| formula | symmetry | case | method | remark | a_iso(²⁷Al) [MHz] | ²⁷Al dipolar hyperfine coupling b (A∥ = a_iso + 2b) [MHz] |
|---|---|---|---|---|---|---|
| wurtzite AlN | P6_3mc | Mg_{Al}–Zr_{Al} complex, charge -1, spin 1/2, about Cs symmetry, nucleus: Al with 4 N at 1.87 to 1.88 Å, 2.96 Å from the atom with the most spin, mean of 2 alike | DD-PBE0 on HSE06 geometries | the isotropic part lacks core polarization | 16.2 | 0.49 |